* RaHfO3 (Pm-3m): r2SCAN bulk modulus B_0 168 GPa
* Ca3ScAlSiS8 (P21/c): r2SCAN bulk modulus B_0 43 GPa
* Ba11BiCu6W6O36 (P1): r²SCAN+U bulk modulus B_0 116 GPa
* Na2MgAl2SiO4(PO4)2 (I41/acd): r2SCAN bulk modulus B_0 151 GPa
* TiNi8Rh3Pt5Zn2Al13 (P1): r2SCAN bulk modulus B_0 188 GPa
* HfTiSi3Se (Cmcm): r2SCAN bulk modulus B_0 63 GPa
* Co6B2As (Immm): r2SCAN bulk modulus B_0 225 GPa
* Cu2Th3S7 (P63): r2SCAN bulk modulus B_0 87 GPa
* Sr6C (Pnma): r²SCAN+D3 bulk modulus B_0 15 GPa
* tin niobate (R3): r2SCAN bulk modulus B_0 34 GPa
* GaZr4N4 (P4mm): r2SCAN bulk modulus B_0 185 GPa
* Li2MgSnSe4 (P21): r²SCAN+rVV10 bulk modulus B_0 34 GPa
* InWO4F (C2/c): r2SCAN bulk modulus B_0 30 GPa
* CsMgSiTe3 (C2/m): r²SCAN+rVV10 bulk modulus B_0 26 GPa
* MnAuS2 (P63/mmc): r2SCAN bulk modulus B_0 72 GPa
* Ag5Ga4Te9 (C2): r2SCAN bulk modulus B_0 46 GPa
* LiCuMgSiSe2S2 (P-421m): r2SCAN bulk modulus B_0 52 GPa
* Ti2Os3As (P-3m1): r2SCAN bulk modulus B_0 248 GPa
* Bi2O2(SO3) (P1): r2SCAN bulk modulus B_0 49 GPa
* LaOsAl2 (Cmcm): PBEsol bulk modulus B_0 85 GPa
* Zr2N2Te (P63/mmc): r²SCAN+rVV10 bulk modulus B_0 145 GPa
* ScMg2Rh2 (I4/mmm): r2SCAN bulk modulus B_0 90 GPa
* Ca4Be3(SeO4)F12 (P-4m2): r²SCAN+rVV10 bulk modulus B_0 85 GPa
* Ba12SrO6(O2)7 (I4mm): r2SCAN bulk modulus B_0 75 GPa
* WFeAl2Si2 (F222): r2SCAN bulk modulus B_0 194 GPa
* Cu2W4O11Te2 (I4/mmm): r2SCAN bulk modulus B_0 127 GPa
* Sr5Bi2Te2 (P21/c): r²SCAN+rVV10 bulk modulus B_0 29 GPa
* Al35O3N33 (P3m1): r2SCAN bulk modulus B_0 200 GPa
* ScTiSi (P-62m): r2SCAN bulk modulus B_0 110 GPa
* Cs2Hf2CP2 (I4/mmm): r²SCAN+rVV10 bulk modulus B_0 44 GPa
* Ca3CdO4 (P2/c): r2SCAN bulk modulus B_0 123 GPa
* Bi6WO12 (R-3): r²SCAN+rVV10 bulk modulus B_0 82 GPa